Calculated properties

crystal; system; theory; remark; result
amorphous In-Zn oxide (In:Zn = 5:1); "O atom (bonded to 3 In and 1 Zn; 2.90 Å from the defect) at interstitial H (charge +1; as a hydroxyl; nearest metals In at 2.6 Å, In at 2.6 Å, In at 2.6 Å, In at 2.8 Å and Zn at 2.8 Å)"; DFT-r2SCAN; "such values missed their lab check; a learned potential made the glass; includes a lasting rearrangement of the glass"; "C_Q (e²qQ/h) of ¹⁷O 2.55 MHz; EFG asymmetry parameter η 0.88"
amorphous 1:1:2 indium-gallium-zinc oxide; "O atom (bonded to 2 Ga and 1 Zn; 3.10 Å from the defect) at an O vacancy (charge +2; the missing O was bonded to 4 Zn; nearest metals Zn at 2.2 Å, Zn at 2.5 Å, Zn at 2.6 Å, Ga at 3.3 Å and Ga at 3.6 Å)"; LAK on r²SCAN geometries; "such values missed their lab check; a learned potential made the glass"; C_Q (e²qQ/h) of ¹⁷O 4.99 MHz
amorphous 1:2:1 indium-gallium-zinc oxide; "O atom (bonded to 1 In and 2 Ga; 3.23 Å from the defect) at interstitial H (charge -1; as a hydroxyl; nearest metals Ga at 2.3 Å, Ga at 2.3 Å, Zn at 2.8 Å, Zn at 3.0 Å and In at 3.0 Å)"; DFT-r2SCAN; "such values missed their lab check; a learned potential made the glass; metals trap two of the electrons, and in HSE06 such forms are almost never as stable as charge +1; includes a lasting rearrangement of the glass"; "C_Q (e²qQ/h) of ¹⁷O 4.52 MHz; EFG asymmetry parameter η 0.78"
amorphous In-Zn oxide (In:Zn = 2:1); O atom (bonded to 3 In and 1 Zn at 1.97 to 2.33 Å), defect-free, quenched sample 7; LAK on r²SCAN geometries; "such values missed their lab check; a learned potential made the glass"; C_Q (e²qQ/h) of ¹⁷O 0.94 MHz
amorphous 10:1:1 indium-gallium-zinc oxide; O atom (bonded to 2 In, 1 Ga and 1 Zn at 1.87 to 2.18 Å), no defects, quench #5; LAK on r²SCAN geometries; "such values missed their lab check; a learned potential made the glass"; C_Q (e²qQ/h) of ¹⁷O 2.96 MHz
amorphous In-Ga-Zn oxide (In:Ga:Zn = 5:1:3); "O atom (bonded to 3 In and 1 Zn; 2.96 Å from the defect) at interstitial H (charge -1; as a hydroxyl; nearest metals Zn at 2.4 Å, Zn at 2.5 Å, In at 2.7 Å, In at 3.0 Å and Zn at 3.1 Å)"; HSE06 on r²SCAN geometries; "such values missed their lab check; a learned potential made the glass; it may ionize in a larger cell; metals trap two of the electrons, and in HSE06 such forms are almost never as stable as charge +1"; C_Q (e²qQ/h) of ¹⁷O -2.75 MHz
amorphous In-Ga-Zn oxide (In:Ga:Zn = 1:3:6); "O atom (bonded to 1 Ga and 3 Zn; to 1 Ga and 2 Zn without the defect; 3.35 Å from the defect) at interstitial H (charge +1; as a hydroxyl; nearest metals Zn at 2.3 Å, Zn at 2.4 Å, Zn at 2.5 Å, Zn at 2.6 Å and In at 2.8 Å)"; DFT-r2SCAN; "such values missed their lab check; a learned potential made the glass; includes a lasting rearrangement of the glass"; "C_Q (e²qQ/h) of ¹⁷O 2.47 MHz; EFG asymmetry parameter η 0.61"
In-Ga-O in the amorphous phase (In:Ga at. ratio 2:1); "O atom (bonded to 3 In and 1 Ga; 3.11 Å from the defect) at interstitial H (charge +1; as a hydroxyl; nearest metals In at 2.5 Å, In at 2.6 Å, In at 2.8 Å, Ga at 2.8 Å and In at 3.1 Å)"; DFT-r2SCAN; "such values missed their lab check; a learned potential made the glass"; "C_Q (e²qQ/h) of ¹⁷O 4.22 MHz; EFG asymmetry parameter η 0.84"
amorphous 1:4:1 indium-gallium-zinc oxide; "O atom (bonded to 1 In and 2 Ga; 2.90 Å from the defect) at an O vacancy (charge +2; the missing O was bonded to 3 Ga; nearest metals Ga at 1.6 Å, Ga at 2.3 Å, Ga at 3.0 Å, Ga at 3.2 Å and Ga at 3.3 Å)"; DFT-r2SCAN; "such values missed their lab check; a learned potential made the glass; includes a lasting rearrangement of the glass"; "C_Q (e²qQ/h) of ¹⁷O 4.70 MHz; EFG asymmetry parameter η 0.34"
Ga-Zn-O in the amorphous phase (Ga:Zn at. ratio 2:1); "O atom (bonded to 3 Ga; 2.53 Å from the defect) at an O vacancy (charge +2; the missing O was bonded to 2 Ga and 1 Zn; nearest metals Zn at 1.9 Å, Ga at 1.9 Å, Ga at 3.0 Å, Zn at 3.3 Å and Ga at 3.5 Å)"; LAK on r²SCAN geometries; "such values missed their lab check; a learned potential made the glass"; C_Q (e²qQ/h) of ¹⁷O 6.11 MHz
amorphous In-Ga oxide (In:Ga = 1:2); "O atom (bonded to 1 In and 2 Ga; 2.69 Å from the defect) at an O vacancy holding one H (charge +1; as H on metal; the missing O was bonded to 3 Ga; nearest metals Ga at 1.9 Å, Ga at 1.9 Å, Ga at 2.6 Å, In at 3.2 Å and Ga at 3.3 Å)"; HSE06 on r²SCAN geometries; "such values missed their lab check; a learned potential made the glass"; C_Q (e²qQ/h) of ¹⁷O 5.83 MHz
amorphous In-Ga-Zn oxide (In:Ga:Zn = 2:3:1); "O atom (bonded to 2 In and 2 Ga; 2.73 Å from the defect) at interstitial H (charge -1; as H on metal; nearest metals Ga at 1.5 Å, Ga at 2.4 Å, Ga at 2.8 Å, Ga at 3.1 Å and Ga at 3.3 Å)"; DFT-r2SCAN; "such values missed their lab check; a learned potential made the glass; usually not the lowest form at this charge; includes a lasting rearrangement of the glass"; "C_Q (e²qQ/h) of ¹⁷O 1.61 MHz; EFG asymmetry parameter η 0.77"
amorphous 3:1:1 indium-gallium-zinc oxide; "O atom (bonded to 3 In; 2.76 Å from the defect) at an O vacancy (charge 0; the missing O was bonded to 1 In and 2 Ga; nearest metals In at 1.4 Å, Ga at 1.8 Å, Ga at 2.3 Å, In at 3.5 Å and In at 3.5 Å)"; HSE06 on r²SCAN geometries; "such values missed their lab check; a learned potential made the glass; it may ionize in a larger cell"; C_Q (e²qQ/h) of ¹⁷O 4.53 MHz
Ga-Zn-O in the amorphous phase (Ga:Zn at. ratio 1:1); "O atom (bonded to 2 Ga and 2 Zn; to 1 Ga and 2 Zn without the defect; 3.81 Å from the defect) at interstitial H (charge -1; as a hydroxyl; nearest metals Zn at 2.2 Å, Zn at 2.4 Å, Ga at 2.5 Å, Ga at 3.0 Å and Ga at 3.0 Å)"; DFT-r2SCAN; "such values missed their lab check; a learned potential made the glass; metals trap two of the electrons; includes a lasting rearrangement of the glass"; "C_Q (e²qQ/h) of ¹⁷O -1.97 MHz; EFG asymmetry parameter η 0.38"
In-Ga-O in the amorphous phase (In:Ga at. ratio 1:5); O atom (bonded to 2 In and 2 Ga at 1.91 to 2.19 Å), no defects, quench #6; r²SCAN with semicore states; "such values missed their lab check; a learned potential made the glass"; C_Q (e²qQ/h) of ¹⁷O 3.94 MHz
Ga-Zn-O in the amorphous phase (Ga:Zn at. ratio 1:2); "O atom (neighbours Ga at 1.87 Å (which has 4 O), Ga at 1.91 Å (4 O), Ga at 2.01 Å (5 O), Zn at 2.37 Å (4 O); 2.94 Å from the defect) at an O vacancy (charge 0; the missing O was bonded to 1 Ga and 2 Zn; nearest metals Ga at 1.5 Å, Zn at 1.5 Å, Zn at 1.9 Å, Ga at 3.0 Å and Zn at 3.3 Å)"; HSE06 on r²SCAN geometries; "such values missed their lab check; a learned potential made the glass"; "C_Q (e²qQ/h) of ¹⁷O 2.63 MHz; EFG asymmetry parameter η 0.54"